First-principles data

Sr4AcAsSe4 (space group P4/nmm), (001) surface | r2SCAN+rVV10 | VBM depth below vacuum: 3.5 eV
G-phase Ta$_{6}$Ni$_{16}$Ge$_{7}$, (110) facet, nonmagnetic calculation | r2SCAN | surface formation energy: 2.1 J m-2